Calculated properties

ZnO, (110) surface slab, ≈10-Å-thick layer | DFT (PBE) | conduction band minimum below the vacuum level 4.85 eV